{"formula": "Ca5PdAg4 (110) surface", "sg": "P4/mmm, tetragonal", "case": "7.6 Å thick", "xc": "r2SCAN", "surface energy per unit area [J m-2]": 0.68}
{"formula": "MoVS3Te", "sg": "P3m1", "xc": "rVV10", "bulk modulus B [GPa]": 51}
{"formula": "Ca3Sn", "sg": "P63/mmc", "xc": "PET-MAD-S 1.6 (machine-learned potential)", "remark": "without LO-TO splitting", "top zone-centre optical mode [1/cm]": 218}
{"formula": "Ge6Si5C3", "sg": "Cm, monoclinic", "case": "neutral vacancy on the silicon sublattice (V_Si) (site 5 of 5), calculated in a cell of 28 atoms", "xc": "SOGGA11", "mean density of states in a window of roughly ±0.4 eV centred on EF [states/eV per atom]": 0.162}
{"formula": "La3Ga3Ge (010) surface", "sg": "Imm2, orthorhombic", "case": "11.1 Å thick", "xc": "v2-sregTM", "mean density of states in a window of roughly ±0.2 eV centred on EF [states/eV per atom]": 0.801}
{"formula": "RbIBr2", "sg": "C2/m, monoclinic", "xc": "r2SCAN", "crystallographic density Dx [g/cm^3]": 4.044, "⟨dNN⟩ [Å]": 2.970, "average distance d_avg from Rb to the 8 nearest atoms [Å]": 3.740, "measured": "RbIBr2 (phase not stated): density 3.84 g/cm³"}
{"formula": "VPtGa", "sg": "I4mm", "case": "(100) surface, 9.7 Å film", "xc": "v2-sregTM", "work function Φ [eV]": 4.36}
{"formula": "LaZn5Ga7", "sg": "C2, monoclinic", "xc": "r2SCAN+rVV10", "remark": "doubtful", "mean density of states in a window of roughly ±0.4 eV centred on EF [states/eV per atom]": 0.333}
{"formula": "AgCuF6", "sg": "R-3, rhombohedral", "xc": "HSE06", "largest on-site spin moment [Bohr magnetons]": 1.256}
{"formula": "GdTe3", "sg": "Cmcm, orthorhombic", "case": "atomically thin sheet, 2-layer slab", "xc": "rVV10+SOC", "work function Φ [eV]": 5.04}
{"formula": "TiCuSb", "sg": "I4/mmm, tetragonal", "xc": "PBEsol", "cell volume per atom [Å³ per atom]": 16.8}
{"formula": "IrRh2Ni2Al5", "sg": "R3m", "case": "(11-20) surface, 4.2 Å film", "xc": "HSE12s", "remark": "doubtful: it includes the strain energy of another functional's geometry", "surface energy per unit area [J m-2]": 2.02}
{"formula": "BaVS2O8", "sg": "R-3, rhombohedral", "case": "neutral vacancy on the oxygen sublattice (v_O) (3-fold site), calculated in a cell of 36 atoms", "xc": "HSE06", "calculated max. energy gap near EF [eV]": 4.008, "calculated HOMO-LUMO gap [eV]": 4.008, "net spin magnetic moment per cell [Bohr magnetons]": 9, "largest on-site spin moment [Bohr magnetons]": 2.462}
{"formula": "BaRhPt2Ga4 (10-10) surface", "sg": "R-3m, rhombohedral", "case": "4.9 Å thick", "xc": "PBEsol", "surface energy per unit area [J m-2]": 1.20}
{"formula": "Hf2TiCrN4", "sg": "I-4m2", "xc": "PBEsol", "mean density of states in a window of roughly ±0.4 eV centred on EF [states/eV per atom]": 0.444, "spin polarization P close to the Fermi level [%]": 15.99, "largest on-site spin moment [Bohr magnetons]": 2.288}
{"formula": "Rh2Ga5", "sg": "P-1, triclinic", "case": "neutral interstitial boron (B_i), 28-atom host supercell, Ga-rich regime", "xc": "PBEsol", "formation enthalpy [eV]": 1.98}
{"formula": "VW3Cr4", "sg": "P4/mmm, tetragonal", "case": "titanium replacing vanadium (Ti_V), on 1 of 4 sublattice sites", "xc": "PBEsol", "energy of substitution [eV]": 0.04}
{"formula": "ZrIn2Ga (100) surface", "sg": "I4/mmm, tetragonal", "case": "8.2 Å thick", "xc": "PBEsol", "surface energy per unit area [J m-2]": 1.42}
{"formula": "HfPdSi", "sg": "P2_1/m, monoclinic", "case": "gallium replacing silicon (Ga_Si) (next to 4 Hf and 5 Pd), on 1 of 12 sublattice sites", "xc": "PBEsol", "mean density of states in a window of roughly ±0.4 eV centred on EF [states/eV per atom]": 0.310}
{"formula": "CaMgSc4O8", "sg": "R3m, rhombohedral", "case": "neutral vacancy on the oxygen sublattice (V_O) (next to 1 Ca, 1 Mg and 2 Sc), 28-atom host supercell, chemical potentials taken from the elemental phases", "xc": "HSE06", "formation enthalpy [eV]": 6.66}
{"formula": "Al3As2Sb", "sg": "Pm", "case": "neutral H interstitial, 48-atom cell, from the pure elements", "xc": "LDA", "remark": "doubtful: it includes the strain energy of another functional's geometry", "formation enthalpy [eV]": 1.24}
{"formula": "Mg2CdSn3O6", "sg": "P1, triclinic", "case": "sulfur replacing oxygen (S_O) (site 2 of 3), on 1 of 12 sublattice sites", "xc": "HSE06+D3(BJ)", "calculated max. energy gap near EF [eV]": 2.401, "calculated HOMO-LUMO gap [eV]": 2.401}
{"formula": "La3NiIn5", "sg": "P31m", "case": "Tl substituting for In (9-fold site), 1 in 15", "xc": "r2SCAN+SOC", "remark": "doubtful: it includes the strain energy of another functional's geometry", "energy of substitution [eV]": 0.11}
{"formula": "Sc6ZnGeN8", "sg": "P-42m, tetragonal", "case": "phosphorus replacing nitrogen (P_N) (next to 1 Ge and 3 Sc), on 1 of 16 sublattice sites", "xc": "HSE06", "cell parameter a [Å]": 4.906, "lattice parameter c [Å]": 9.421, "⟨d⟩ from the doped site to its 4 NNs [Å]": 2.403, "change in cell volume per atom [%]": 3.528}
{"formula": "FrRbSb3", "sg": "Fmmm", "case": "P substituting for Sb (site 1 of 2), 1 in 18", "xc": "r2SCAN", "calculated max. energy gap near EF [eV]": 0.389, "calculated HOMO-LUMO gap [eV]": 0.389}
{"formula": "Ca3HfZr2N6 (100) surface", "sg": "C2/m, monoclinic", "case": "14.1 Å thick", "xc": "HSE06", "surface energy per unit area [J m-2]": 1.00}
{"formula": "CuGaSTe", "sg": "Cc, monoclinic", "xc": "HSE06", "shortest nearest-neighbor distance [Å]": 2.322}
{"formula": "MgZn3Se3Te (11-20) surface", "sg": "R3m, rhombohedral", "case": "4.1 Å thick", "xc": "HSE06", "⟨dNN⟩ [Å]": 2.429, "film thickness t from the outermost nuclear positions [Å]": 2.651, "shortest nearest-neighbor distance [Å]": 2.384}
{"formula": "Ti8Al2CN3O2", "sg": "Cm", "xc": "MACE-MPA-0 (machine-learned potential)", "G_Hill [GPa]": 83.91, "Hill Young's modulus EH [GPa]": 212.1, "highest Γ-point phonon frequency of the simulation cell [1/cm]": 587.2, "formation energy referenced to the P-6m2 phases of Ti4AlC2O and Ti4AlN2O [meV atom⁻¹]": -3.868, "Poisson's ratio (Hill)": 0.264, "aggregate compressional wave velocity VP [km/s]": 7.431}
{"formula": "AmCl3 (0001) surface", "sg": "P6_3/m, hexagonal", "case": "8.2 Å thick", "xc": "HSE06", "net magnetization [μ_B/atom]": 1.50}
{"formula": "Sc4FeAl3 (110) surface", "sg": "P4/mmm, tetragonal", "case": "4.5 Å thick", "xc": "PBEsol", "⟨dNN⟩ [Å]": 2.627, "film thickness t from the outermost nuclear positions [Å]": 3.234, "shortest nearest-neighbor distance [Å]": 2.270}
{"formula": "NbRh2Pd", "sg": "P4/mmm", "xc": "HSE06", "mean density of states in a window of roughly ±0.4 eV centred on EF [states/eV per atom]": 0.500}